DFT results

Compound & Space group & Method & Result \\
\hline
Mg3Ag2Hg & P4/mmm & r²SCAN+rVV10 & bulk modulus K 70 GPa \\
Ba2LaTaO6 & C2/m & r2SCAN & density ρ 7.08 g/cm^3; signed distance to the hull of all other phases (positive above) -31 meV atom⁻¹; energy of cohesion 6.68 eV/atom \\